First-principles data

Q: What does r2SCAN molecular dynamics give for the recoil ejection of SiF(NH2)2 from the surface of reconstructed amorphous Si3N4 with NH2 and NH, plus 5.2 HF per nm² (single trajectory, recoil energy 11.61 eV, whole SiF(NH2)2 group kicked along the outward surface normal, 1 Si–N bond to the surface, group's Si atom 1.87 Å below the topmost atom, 1.16 nm² cell, 0 K) (remark: a learned potential made the glass)?
A: The force pulling the SiF(NH2)2 fragment back toward the surface at 10.3 fs is 4.15 eV/Å, the force pulling the SiF(NH2)2 fragment back toward the surface at 20.78 fs is 4.50 eV/Å, the force pulling the SiF(NH2)2 fragment back toward the surface at 32.55 fs is 4.10 eV/Å, the force pulling the SiF(NH2)2 fragment back toward the surface at 47.55 fs is 3.75 eV/Å, the force pulling the SiF(NH2)2 fragment back toward the surface at 65.55 fs is 2.68 eV/Å and the force pulling the SiF(NH2)2 fragment back toward the surface at 91.05 fs is 1.06 eV/Å.